When Au3CsTe2 in #164 is calculated with r²SCAN+rVV10, the distance between the nearest gold and tellurium atoms is 2.60 Å and the distance between the nearest cesium and tellurium atoms is 3.92 Å.
When AmP in #225 is calculated with r2SCAN, the total DOS at the Fermi energy calculated with SOC is 1.98 per eV per atom.